DFT results

| Compound | Space group | Functional | Result | lab value |
|---|---|---|---|---|
| FeF₃ | Pm3̄m | DFT-PBE | formation energy -2.19 eV per atom | FeF3 (trigonal, R-3c): formation enthalpy = -1042 kJ/mol, or -2.7 eV/atom |
| Pb(AsF₆)F | P1̄ | r2SCAN+rVV10 | magnetic moment 0.00 μB/atom | - |